## AuNiO2 in R-3m
DFT (r2SCAN) results
electronic density of states near the Fermi level (within about 0.4 eV): 0.450 states/eV per atom
spin polarisation in the vicinity of the Fermi level: 67.15 %
maximum site-projected spin moment: 1.131 μB

## HfTiW4N2 in P21/m, SL with (m, n) = (2, 2)
TM results
remark: doubtful: it includes the strain energy of another functional's geometry
E_f: -0.81 eV atom⁻¹

## Ti4NiPt in P4/mmm, SL with (m, n) = (1, 1)
EV93 results
electronic density of states near the Fermi level (within about 0.4 eV): 0.811 states/eV per atom

## Pb2HfZrO6 in Amm2, 2 + 2 superlattice
DFT (PBEsol) results
E_f: -2.55 eV atom⁻¹

## BaSrMg2Co2Ga4 in P4/mmm, SL with (m, n) = (2, 2)
SOGGA results
E_f: -0.27 eV atom⁻¹

## Mo2Pd3Au3 in Pmmm, SL with (m, n) = (1, 1)
PET-OMat-S (machine-learned potential) results
volume per atom: 16.1 Å³/atom

## HfZrZnN in C2/m, 2 + 2 superlattice
hybrid DFT (HSE06) results
remark: doubtful: it includes the strain energy of another functional's geometry
E_f: -1.07 eV atom⁻¹

## CoSi in Pmmn
DFT (LDA) results
electronic density of states near the Fermi level (within about 0.4 eV): 0.748 states/eV per atom
spin polarisation in the vicinity of the Fermi level: -1.03 %
maximum site-projected spin moment: 0.236 μB

## TiNbPd4Al2 in P-3m1, SL with (m, n) = (2, 2)
DFT (r2SCAN) results
crystallographic density Dx: 8.072 g/cc
avg. NN distance rNN: 2.594 Å
lattice parameter a: 4.226 Å
length of lattice vector c: 16.50 Å
mean Nb–neighbor distance (8 nearest neighbors): 2.787 Å
mean Ti–neighbor distance (8 nearest neighbors): 2.784 Å

## Mg3ZnSe2S2 in Cmm2, SL with (m, n) = (1, 1)
DFT (r2SCAN) results
optical transition energy (median): 6.991 eV

## PbFCl-type BaFI
DFT (PBEsol) results
E_f: -3.04 eV atom⁻¹

## HfTiAg2 in P21/m, 2 + 2 superlattice
DFT (PBEsol) results
E_f: -0.07 eV atom⁻¹

## BaPdAgBiSb in P4/nmm, SL with (m, n) = (1, 1)
DFT (r2SCAN) results
volume per atom: 26.7 Å³/atom

## NaBC in P63/mmc
DFT (LDA) results
calculated energy gap: 0.74 eV

## LaScW2Fe2 in Pmna, SL with (m, n) = (2, 2)
PBEsol+DMFT results
calculated energy gap: 0.00 eV

## BeAl2Te4 in I-4
DFT (r2SCAN) results
remark: doubtful
electron effective mass: 1.20 m0

## In2Se in R-3m
optB86b-vdW results
electronic density of states near the Fermi level (within about 0.4 eV): 0.332 states/eV per atom

## PtMn4 in I4/m
PET-OMat-S (machine-learned potential) results
remark: not the ground state
volume per atom: 12.8 Å³/atom

## CoAg2NiAl4 in Pmmm
hybrid DFT (HSE06) results
remark: doubtful: it includes the strain energy of another functional's geometry
E_f: -0.34 eV atom⁻¹

## Sr2Cu2AlGaN2 in P21/m, SL with (m, n) = (2, 2)
PBEsol+D3(BJ)-ATM results
electronic density of states near the Fermi level (within about 0.4 eV): 0.280 states/eV per atom

## Ti3V3MoFe in R-3, SL with (m, n) = (2, 2)
v2-sregTM results
electronic density of states near the Fermi level (within about 0.4 eV): 1.202 states/eV per atom

## PtAuNiGa in P4/mmm, SL with (m, n) = (2, 2)
optB88-vdW results
remark: doubtful: it includes the strain energy of another functional's geometry
E_f: -0.16 eV atom⁻¹

## Pb2Hg2S3Se in R3m
DFT (PBEsol) results
calculated energy gap: 0.00 eV

## Ni4CuAgPb2 in Pmm2, SL with (m, n) = (1, 1)
MACE-MPA-0 (machine-learned potential) results
compression modulus: 103 GPa

## ZrSe2 in R3m
hybrid DFT (HSE06) results
calculated energy gap: 0.58 eV
experimental value: ZrSe2 (C6 (CdI2 type), P-3m1): optical gap 1.2 eV (298 K)

## Fe2CoGa4 in I4/mmm
DFT (LDA) results
calculated energy gap: 0.00 eV

## Li4ReWS6 in R32, SL with (m, n) = (2, 2)
DFT (r2SCAN) results
electronic density of states near the Fermi level (within about 0.4 eV): 0.450 states/eV per atom

## MoTeSeF in P2/m, SL with (m, n) = (1, 1)
SCAN+rVV10 results
remark: doubtful: the cells may differ in a second way, such as a distortion that only some of them made, so their differences needn't come from the stated change
electronic density of states near the Fermi level (within about 0.4 eV): 0.400 states/eV per atom

## Hf2InC in R-3m
WC results
electronic density of states near the Fermi level (within about 0.4 eV): 0.279 states/eV per atom

## BaAu2AlGa in Pmm2, SL with (m, n) = (1, 1)
DFT (r2SCAN) results
remark: doubtful
absorption index k at 589 nm: 3.971

## Ti3Te2Se in R32
WC results
remark: doubtful: it includes the strain energy of another functional's geometry
E_f: -0.84 eV atom⁻¹

## SnSe2 in I-42d
DFT (r2SCAN) results
crystallographic density Dx: 4.723 g/cc
avg. NN distance rNN: 2.548 Å
lattice parameter a: 6.083 Å
length of lattice vector c: 10.52 Å
mean Sn–neighbor distance (4 nearest neighbors): 2.548 Å
experimental value: SnSe2 (trigonal, P-3m1): density 6.01 g/cm³